Calculated properties

Q: What does HISS + transition-state theory with a kT/h prefactor give for an O vacancy near the interface of amorphous Al2O3 on amorphous InGaZnO4 (5.1 Å into the amorphous Al2O3 from interface 2, total charge 0, reaction: the O vacancy + H2 → 2 H on its cations) (remark: one path at one site in one model; not checked against measurements)?
A: The log10 of the ZPE-corrected forward rate constant in s⁻¹ at 125 °C is 5.0, the log10 of the ZPE-corrected forward rate constant in s⁻¹ at 400 °C is 8.5, the log10(k_rev/s⁻¹) with zero-point energy correction at 125 °C is -10.3 and the log10(k_rev/s⁻¹) with zero-point energy correction at 400 °C is -0.6.

Task: estimate the HSE06 on r2SCAN+rVV10 geometries result for wurtzite ZnO (stress-free) (remark: not checked against measurements; the wurtzite cell's phonons weren't tested).
Answer: energy relative to the rock-salt phase -268.8 meV per formula unit

Q: What does harmonic transition-state theory on rev-vdW-DF2 give for the reaction ZrBr3* → ZrBr2* + Br* on Si-terminated ZrSi2(021) (axes c < a < b) (remark: this method missed its lab check on barriers)?
A: The decadic logarithm of the forward rate coefficient in s⁻¹ at 200 °C is 5.6, the decadic logarithm of the forward rate coefficient in s⁻¹ at 300 °C is 6.9, the decadic logarithm of the forward rate coefficient in s⁻¹ at 400 °C is 7.8 and the log10 of the backward rate constant in site⁻¹ s⁻¹ at 300 °C and unit coverages is 6.3.

Task: estimate the PBEsol on rescaled r2SCAN geometries (VASP) result for Ti on Ga's site at the antiphase boundary on (110) in GaSb in F-43m (charge +1) (remark: not checked against measurements).
Answer: segregation energy at the site closest to the fault plane (negative = bound) 0.431 eV and segregation energy at the lowest-energy site near the fault (negative = bound) -0.018 eV

Task: estimate the ωB97M-V/SMD//B3LYP-D4 result for the aqueous cleavage of the Si-H bond of SiH(GeH3)F-H (a cluster model of SiGe) by HF2⁻ (3 further explicit waters, etchant at 1 mol/L, associative path) (remark: this method missed its lab check).
Answer: E_el(reactant complex) − E_el(separated reactants) -27.8 kJ mol⁻¹, electronic energy change from the isolated reactants to the first TS (silicon–fluorine bond formation and hydrogen transfer) -33.1 kJ mol⁻¹, electronic energy of the intermediate (IM, adduct) relative to the separated-reactant asymptote -54.8 kJ mol⁻¹, E_el(TS2, Si–H breaking and H transfer) − E_el(separated reactants) 7.2 kJ mol⁻¹ and electronic energy of the product complex relative to the isolated reactants -132.1 kJ mol⁻¹

Task: estimate the r²SCAN result for CaCu5-type SrCu5 (remark: not checked against measurements).
Answer: Fermi surface area (both spin channels included) 28.5 Å⁻², ⟨v_F⟩ 7.58 ×10⁵ m/s and electronic density of states at the Fermi energy, N(E_F) 0.463 states/(eV atom)

Task: estimate the ωB97M-V/C-PCM//B3LYP-D4 with no outer waters result for the aqueous equilibrium [Zn(H2PO4)(H2O)5]⁺ + H2PO4⁻ ⇌ [Zn(H2PO4)2(H2O)3] + 2 H2O (ligand, in any protonation state: phosphate) (remark: the same calculation in ωB97M-V/SMD missed its lab check).
Answer: common logarithm of the equilibrium binding constant at 25 °C 7.8

Task: estimate the HSE06 on r2SCAN geometries result for an In atom (bonded to 6 O; 2.86 Å from the defect) at interstitial H (charge -1; as a hydroxyl; nearest metals Zn at 2.5 Å, Ga at 2.6 Å, Zn at 2.6 Å, Ga at 2.8 Å and In at 2.8 Å) in melt-quenched amorphous InGaZnO4 (quench rate 270 K/ps) (remark: such values missed their lab check, which had only other elements; a learned potential made the glass; it may ionize in a larger cell; metals trap two of the electrons, and in HSE06 such forms are almost never as stable as charge +1; the sign means little, as η is near 1).
Answer: QCC C_Q for In-115 -172 MHz

Task: estimate the ωB97X-D3(BJ) result for gaseous PH2(OiPr)⁺ (doublet, cation of: isopropoxyphosphine).
Answer: net atomic charge of phosphorus in the Hirshfeld scheme 0.55 e, Hirshfeld charge of each terminal hydrogen attached directly to the central phosphorus 0.09 e, net Hirshfeld charge on the OiPr ligand 0.28 e, Hirshfeld spin population on the P atom 0.65, Hirshfeld N_α − N_β for each terminal H on the central P 0.05 and integrated Hirshfeld spin density on the isopropoxy group 0.24

Q: What does HSE06-D3(BJ)//r2SCAN+rVV10 give for the reaction O-H* + ZnCl2 → O-ZnCl* + HCl (first ligand exchange) on β-Ga2O3(010), hydroxylated, terminal OH 5.8 nm⁻², bridging OH 5.8 nm⁻² (periodic surface cell, 1.37 nm²) (remark: not checked against measurements)?
A: The reaction energy after desorption of the gaseous product, relative to the separated reactants is -0.84 eV, the E(adsorbed products) − E(separated reactants), before desorption is -1.28 eV and the product desorption energy is 0.44 eV.

Q: What does B2GP-PLYP-D3(BJ)//ωB97X-D3(BJ) give for gaseous Si(SiCl3) (name: (trichlorosilyl)silicon) (remark: not checked against measurements)?
A: The first vertical ionization energy is 7.73 eV, the first adiabatic ionization energy (cation relaxes to a rearranged structure) is 7.33 eV, the EA (vertical) is 1.21 eV, the adiabatic electron affinity EA_ad is 2.41 eV and the vertical detachment energy of the anion is 2.76 eV.

Q: What does PBE0-D3(BJ)//ωB97X-D3(BJ) give for the gas-phase dissociative ionization e⁻ + LaCl2(NHMe) → LaCl(NHMe) + Cl⁺ + 2 e⁻ (remark: not checked against measurements)?
A: The E_th (thermochemical, 0 K) is 18.31 eV.

Task: estimate the HSE result for substitutional N on the Se site in a freestanding puckered GeSe monolayer (remark: a lower bound, as the guest's own compounds aren't counted; not checked against measurements).
Answer: E_form of the neutral defect, Ge-rich, N reference: N2 gas 1.81 eV and E_form of the neutral defect, Se-rich, N reference: N2 gas 2.17 eV

Task: estimate the r2SCAN-D4/SMD//B3LYP-D4 result for aq. HO2⁻ oxidation of In(OH)2(H2O)-PH2 (In-P bond, cluster model for InP) (reactants plus 3 explicit H2O, etchant conc. 1 M, multistep oxidative route) (remark: this method missed its lab check; includes the metal's uptake of water; the metal may hold too few waters).
Answer: free energy of the pre-reaction complex with respect to the isolated reactants at 25 °C -43.3 kJ mol⁻¹, Gibbs energy of the first transition state relative to the separated reactants (P-O forms, O-O breaks and 2 H transfers, 25 °C) 21.1 kJ/mol, Gibbs energy of the first intermediate relative to the separated reactants (with the bond whole and no new group other than water on the metal after the oxidant has split, 25 °C) -356.9 kJ/mol, G(TS2) − ΣG(isolated reactants) for the In–O bond-forming step at 25 °C -343.4 kJ mol⁻¹, Gibbs energy of the second intermediate relative to the separated reactants (with the bond whole and a new group other than water on the metal after the oxidant has split, 25 °C) -346.4 kJ/mol and Gibbs free energy of TS3 (2 H transfers) relative to the separated reactants at 25 °C -327.3 kJ mol⁻¹

Task: estimate the RPBE//r2SCAN+rVV10 result for the etch step (*Si)2(*SiCl)SiCl → the surface without it + SiCl2(g) (SiCl2 leaving, with its neighbour's Cl; biaxially strained by -2%) on Si(100)-2×1 with the dangling bond of every dimer atom saturated by one Cl (supercell cross-section 1.14 nm²) (remark: r2SCAN+rVV10 missed its lab check on barriers; for the first to leave a perfect terrace; the product is barely a minimum).
Answer: reverse barrier from the adsorbed products 0.04 eV

Task: estimate the rev-vdW-DF2 result for solid Al(iPr-amd)3 (molecular crystal, space group R3, 1 formula unit per primitive cell, hypothetical packing copied from the In analogue, an ordered model of a disordered crystal).
Answer: mass density 1.135 g/cc, lattice constant a 15.540 Å, lattice constant c 9.462 Å and lowest optical phonon frequency at Γ 55 cm^-1

Task: estimate the HSE result for a Nb-on-Ge substitution in rhombohedral germanium telluride (remark: this method missed its lab check).
Answer: highest stable charge state 1 e and minimum stable charge state 0.00 e

Task: estimate the r2SCAN+rVV10 result for one CH4 molecule in amorphous SiO2 structure of typical density obtained via bond-switching moves (remark: not checked against measurements; the glass is a bond-switching model).
Answer: E_sol (most stable site, vs. free gas, < 0 if bound, median of 5 cells) -0.31 eV and median solution energy over 5 cells with zero-point correction (most favourable site in each, relative to the free gas, negative if bound) -0.26 eV

Task: estimate the optB88-vdW//rev-vdW-DF2 result for CH3F adsorbed on the Si-terminated (112) surface of tetragonal WSi2 (remark: the same calculation in rev-vdW-DF2 missed its lab check).
Answer: adsorption energy ΔE_ads (exothermic negative) -0.26 eV and formation energy referenced to gas-phase CH4, HF and H2 0.81 eV

Task: estimate the PBEsol on r2SCAN geometries result for H in an interstitial site at the intrinsic (111) stacking fault in cubic Cu (copper) in Fm-3m (remark: not checked against measurements).
Answer: defect–fault interaction energy at the energetically preferred fault site, negative if attractive -0.053 eV

Q: What does r2SCAN with semicore states give for an O atom (bonded to 3 In at 2.01 to 2.13 Å) in a-In-Zn-O (cation ratio In:Zn = 5:1) (pristine, quenched model 1) (remark: such values missed their lab check; a learned potential made the glass)?
A: The C_Q(¹⁷O) is 5.76 MHz.

Task: estimate the r2SCAN+rVV10 result for polar o-phase (Pca21) ZrO2 containing uncompensated O vacancies at a site concentration of 3.12% ((111) film, ε_biaxial = -2%, Zr32O62 per cell) (remark: not checked against measurements).
Answer: lattice constant a 5.218 Å, lattice constant b 5.025 Å and unit-cell dimension along the c axis 5.027 Å

Task: estimate the ωB97M-V//ωB97X-D3(BJ) result for NCO⁺ formation by elimination of neutral SiF from gas-phase SiF(NCO)⁺ (remark: not checked against measurements).
Answer: fragmentation energy at 0 K 6.82 eV

Task: estimate the HSE06 on r2SCAN geometries result for SiGe (F-43m) with C on 3.12% of the Si sites (7.3×10²⁰ cm⁻³) (ordered alloy, periodic array of neutral dopants, at the undoped r2SCAN lattice, no spin-orbit coupling) (remark: not checked against measurements).
Answer: E_V(doped) − E_V(undoped) with the host cores aligned -0.005 eV, VBM spectral weight 97 %, C contribution to the valence band maximum 1.4 %, host-core-aligned shift of the conduction band minimum (CBM) with doping -0.004 eV, unfolded spectral weight of the conduction band minimum 94 % and fraction of the conduction band edge state on carbon 2.5 %